DFT results

Crystal & Space group & Theory & Volume per atom [Å³ per atom] \\
\hline
Ba₂SO & Pmma, no. 51 & MACE-MPA-0 (machine-learned potential) & 27.0 \\